Computed values

Task: estimate the hybrid DFT (HSE06) result for Bi6IrO12 in R-3.
Answer: theoretical least direct gap 1.57 eV and theoretical band gap with spin-orbit coupling 1.36 eV

Task: estimate the r²SCAN+rVV10 result for Pb3Hf2O9F2 in C2/c.
Answer: density 8.91 g/cm³, energy above competing phases 68 meV/atom and cohesive energy 5.40 eV/atom

Task: estimate the DD-r²SCANH with spin-orbit coupling result for Ga3SiAs3 in R3.
Answer: excess of the least direct gap over the band gap by DD-r2SCANH 0.00 eV

Task: estimate the DFT (r2SCAN) result for Mg6Cd2SeS7 in P3m1.
Answer: bulk modulus 58 GPa

Q: What does hybrid DFT (HSE06) give for Mg2HgZnSe4 in I-42m?
A: The theoretical band gap is 2.13 eV.

Task: estimate the DFT (r2SCAN) result for YCu4Zn in P-6m2.
Answer: shear modulus 46 GPa and Young's modulus 123 GPa

Task: estimate the hybrid DFT (HSE06) result for Pt7I8Br6 in Cmce.
Answer: theoretical band gap 0.56 eV

Task: estimate the a thermal average over PBEsol's bands (fitted to HSE06's, with spin-orbit coupling) result for chalcopyrite ZnSiSb2 (carriers: holes).
Answer: holes' conductivity mass on HSE06's bands 0.308 mₑ

Task: estimate the DFT (r2SCAN) result for a (10-11)-oriented surface of Cu4Cd2Zn in R-3.
Answer: surface energy 1.24 J/m²

Q: What does DFT (r2SCAN) give for a (1 1 -1)-oriented surface of Co2TiO6 in P21/c?
A: The work function is 7.11 eV.

Q: What does Boltzmann equation in r²SCAN+U give for tetragonal BaMoO4?
A: The share of the lattice thermal conductivity that is tunnelling between modes in r2SCAN+U at 300 K is 9 %, the ratio of the best direction's lattice thermal conductivity to the worst's at 300 K by the Boltzmann equation in r2SCAN+U is 1.23, the lattice thermal conductivity in its worst direction at 300 K by the Boltzmann equation in r2SCAN+U is 2.29 W/(m K), the mean width of the phonons, as a share of their frequency, in r2SCAN+U at 300 K is 2.3 % and the mean lattice thermal conductivity at 300 K by the Boltzmann equation in r2SCAN+U is 2.63 W/(m K).

Task: estimate the DFT (r2SCAN) result for a (0001)-oriented surface of Zr3B3N in P-3m1.
Answer: surface energy 1.88 J/m²